Calculated properties

compound, symmetry, case, theory, result
CdI2-type HfS₂, -, -1.2% biaxial strain in the (0001) plane, HSE06@PBE, theoretical minimum direct band gap 2.744 eV
TaMoCN, P3m1, +2.4% shear strain between [0001] and [1-100], DFT-PBEsol, theoretical E_gap 0.00 eV
Bi₂SbS₃, P3̄m1, at 0.5 GPa, DFT-PBE, atomic volume 24.9 A^3/atom
Mg₂CoAg, P4/mmm, -, PET-OMat-S (machine-learned potential), GH 34.29 GPa; Young's modulus E in the Hill approximation 89.28 GPa; C11 109.1 GPa; C12 59.09 GPa; C13 65.11 GPa; C33 83.48 GPa
Ga₆AlP₃As₄, R3m, -, SevenNet-l3i5 (machine-learned potential), formation energy -0.39 eV/atom
ScTlS₂, P6₃/mmc, -, DFT-PBEsol, lowest zone-centre optic mode frequency (negative when imaginary) 35.07 cm^-1; average electronic part of the relative permittivity 9.388; long-wavelength refractive index n∞ averaged over polarisation directions 3.064
MoFeIr₂B₂, Pmn2₁, -, DFT-PBEsol, net magnetic moment μ 0.34 μ_B/atom
Li₄AgInSn₂, R3̄m, -, PBE+D3(BJ), density of states within about 0.2 eV of the Fermi energy 0.313 states/eV per atom